{"formula": "Sr4PbI4", "sg": "C2/m", "xc": "r2SCAN+rVV10", "rms displacement along one axis at 298 K (Sr) [Å]": 0.138, "rms displacement along one axis at 298 K (Pb) [Å]": 0.124, "rms displacement along one axis at 298 K (I) [Å]": 0.155}
{"formula": "BaGa2GeSe6", "sg": "P1", "xc": "r2SCAN+rVV10", "highest phonon frequency [cm-1]": 302, "highest longitudinal phonon frequency at gamma [cm-1]": 302, "mean phonon frequency [cm-1]": 148, "Debye temperature of the mean phonon frequency [K]": 284, "widest phonon gap [cm-1]": 46, "zero point energy [meV/atom]": 27.5}
{"formula": "wolframite-type MnMoO4", "sg": "P2/c", "case": "at 600 K", "xc": "r2SCAN+U", "lattice thermal conductivity [W/(m K)]": 2.6, "isotopically pure lattice thermal conductivity [W/(m K)]": 2.6, "lattice thermal conductivity in 100 nm grains [W/(m K)]": 2.4, "lattice thermal diffusivity [mm²/s]": 0.79, "isochoric heat capacity [MJ/(m³ K)]": 3.33, "heat capacity weighted anharmonic linewidth percent of frequency": 5.2}
{"formula": "In3AlP4", "sg": "P-43m", "xc": "DFT (r2SCAN)", "rms displacement along one axis at 0 K (In) [Å]": 0.040, "rms displacement along one axis at 0 K (Al) [Å]": 0.052, "rms displacement along one axis at 0 K (P) [Å]": 0.049}